Task: estimate the anisotropic Eliashberg theory in r2SCAN result for Sr2CaGe2N2 in P21/m.
Answer: superconducting transition temperature from anisotropic Eliashberg theory with the r2SCAN functional 0.0 K

Q: What does anisotropic Eliashberg theory in r2SCAN give for Ta2Co in I4/mcm?
A: The superconducting transition temperature from anisotropic Eliashberg theory with the r2SCAN functional is 1.7 K.
When Ta2Co (I4/mcm) is measured, the superconducting temperature is 0.82 K (C16).

Task: estimate the anisotropic Eliashberg theory in r2SCAN result for Ca3IrSi3 in Cmcm.
Answer: superconducting transition temperature from anisotropic Eliashberg theory with the r2SCAN functional 0.1 K

Task: estimate the anisotropic Eliashberg theory in r2SCAN result for Hf2TiN2 in C2/m.
Answer: superconducting transition temperature from anisotropic Eliashberg theory with the r2SCAN functional 1.0 K

Q: What does anisotropic Eliashberg theory in r2SCAN give for Ba6RhPt2 in Pnnm?
A: The superconducting transition temperature from anisotropic Eliashberg theory with the r2SCAN functional is 0.0 K.

Task: estimate the anisotropic Eliashberg theory in r2SCAN result for Cu3SbSe4 in I-42m.
Answer: superconducting transition temperature from anisotropic Eliashberg theory with the r2SCAN functional 0.0 K

Task: estimate the anisotropic Eliashberg theory in r2SCAN result for L21 ScAu2In.
Answer: superconducting transition temperature from anisotropic Eliashberg theory with the r2SCAN functional 1.6 K
In the lab, ScAu2In (CsCl type, Pm-3m) shows a superconducting temperature of 3.02 K.

Q: What does anisotropic Eliashberg theory in r2SCAN give for NbTcAl in P4/nmm?
A: The superconducting transition temperature from anisotropic Eliashberg theory with the r2SCAN functional is 0.0 K.

Task: estimate the anisotropic Eliashberg theory in r2SCAN result for CaTi2N3 in P-3m1.
Answer: superconducting transition temperature from anisotropic Eliashberg theory with the r2SCAN functional 11.4 K

Task: estimate the anisotropic Eliashberg theory in r2SCAN result for LuNb2B4 in Immm.
Answer: superconducting transition temperature from anisotropic Eliashberg theory with the r2SCAN functional 0.0 K

Task: estimate the anisotropic Eliashberg theory in r2SCAN result for La4CoBi2 in I4/mmm.
Answer: superconducting transition temperature from anisotropic Eliashberg theory with the r2SCAN functional 2.3 K

Q: What does anisotropic Eliashberg theory in r2SCAN give for Sc3IrB7 in Cmcm?
A: The superconducting transition temperature from anisotropic Eliashberg theory with the r2SCAN functional is 0.0 K.